Simulation summary

Q: What does PBEsol give for CoFeTaTi [F-43m] (remark: without LO-TO splitting)?
A: The highest zone-center phonon frequency is 257 cm⁻¹.

Q: What does MACE-MPA-0 (machine-learned potential) give for Fe5Ga [C2/m] (remark: without LO-TO splitting)?
A: The highest zone-center phonon frequency is 272 cm⁻¹.

Task: estimate the PET-MAD-S 1.6 (machine-learned potential) result for PdY2Ge2 [P4/mbm] (remark: without LO-TO splitting).
Answer: highest zone-center phonon frequency 236 cm⁻¹

Q: What does PET-OMAD-S (machine-learned potential) give for SnGe4C [Cm] (remark: without LO-TO splitting)?
A: The highest zone-center phonon frequency is 594 cm⁻¹.

Task: estimate the MACE-MPA-0 (machine-learned potential) result for CrMoCN [P3m1] (remark: without LO-TO splitting).
Answer: highest zone-center phonon frequency 634 cm⁻¹

Q: What does PBEsol give for Cu5IrZr6 [Cmmm] (remark: without LO-TO splitting)?
A: The highest zone-center phonon frequency is 211 cm⁻¹.

Q: What does PET-MAD-S 1.6 (machine-learned potential) give for PdMgSr [Pnma] (remark: without LO-TO splitting)?
A: The highest zone-center phonon frequency is 232 cm⁻¹.

Q: What does PBEsol give for CaRhSi [P4/nmm] (remark: without LO-TO splitting)?
A: The highest zone-center phonon frequency is 355 cm⁻¹.

Q: What does PET-MAD-S 1.6 (machine-learned potential) give for ZnHg3Se4 [I-42m] (remark: without LO-TO splitting)?
A: The highest zone-center phonon frequency is 198 cm⁻¹.

Q: What does MACE-MPA-0+D3(BJ) (machine-learned potential) give for CaLiAs [P4/nmm] (remark: without LO-TO splitting)?
A: The highest zone-center phonon frequency is 389 cm⁻¹.

Q: What does PET-MAD-S 1.6 (machine-learned potential) give for Hf2CSb [R-3m] (remark: without LO-TO splitting)?
A: The highest zone-center phonon frequency is 555 cm⁻¹.

Task: estimate the PBEsol result for Pt3TaMg2 [P4/mmm] (remark: without LO-TO splitting).
Answer: highest zone-center phonon frequency 311 cm⁻¹

Task: estimate the SevenNet-l3i5 (machine-learned potential) result for Fe2Ca2Ge2N [C2/m] (remark: without LO-TO splitting).
Answer: highest zone-center phonon frequency 598 cm⁻¹

Q: What does PET-MAD-S 1.6 (machine-learned potential) give for Ca4Sr2Ba [P3m1] (remark: without LO-TO splitting)?
A: The highest zone-center phonon frequency is 142 cm⁻¹.

Q: What does MACE-MPA-0 (machine-learned potential) give for VCs2Cl4Br2 [I4/mmm] (remark: without LO-TO splitting)?
A: The highest zone-center phonon frequency is 309 cm⁻¹.

Q: What does PBEsol give for BiInAu2Ba [I-4m2] (remark: without LO-TO splitting)?
A: The highest zone-center phonon frequency is 129 cm⁻¹.